First-principles data

tetragonal Ba<sub>4</sub>TiP<sub>4</sub> (space group P4<sub>2</sub>/nmc) was studied in r2SCAN+rVV10, where its bulk modulus B<sub>0</sub> equals 44 GPa.
monoclinic BaTiGe<sub>2</sub>O<sub>7</sub> (space group C2) was studied in r2SCAN, where its bulk modulus B<sub>0</sub> equals 105 GPa.
orthorhombic Ti<sub>6</sub>Pd<sub>5</sub>Al (space group Immm) was studied in r2SCAN, where its bulk modulus B<sub>0</sub> equals 154 GPa.
tetragonal Ti<sub>3</sub>ZnAl<sub>2</sub> (space group P4/mmm) was studied in r2SCAN, where its bulk modulus B<sub>0</sub> equals 118 GPa.
orthorhombic BaSrMgP<sub>2</sub> (space group Cmc2<sub>1</sub>) was studied in r2SCAN+rVV10, where its bulk modulus B<sub>0</sub> equals 42 GPa.
Within r2SCAN, monoclinic Fe<sub>2</sub>Pd<sub>5</sub>Pt<sub>2</sub> (space group C2/m) is found to have a bulk modulus B<sub>0</sub> of 199 GPa.
La2ZnVO6 (space group P21/c) was studied in r2SCAN+U, where its bulk modulus B<sub>0</sub> equals 163 GPa.
Within r2SCAN, tetragonal Sc<sub>2</sub>Zr<sub>2</sub>Ag (space group I4/mmm) is found to have a bulk modulus B<sub>0</sub> of 81 GPa.
monoclinic Y<sub>5</sub>BiSe<sub>5</sub> (space group C2/m) was studied in r2SCAN+rVV10, where its bulk modulus B<sub>0</sub> equals 64 GPa.
Ba6Sr8Ca (space group R-3) was studied in r2SCAN, where its bulk modulus B<sub>0</sub> equals 10 GPa.
Within r2SCAN, hexagonal Ag<sub>3</sub>Au<sub>3</sub>In (space group P6<sub>3</sub>/m) is found to have a bulk modulus B<sub>0</sub> of 117 GPa.
lithium niobate-type zinc metagermanate was studied in r2SCAN, where its bulk modulus B<sub>0</sub> equals 225 GPa.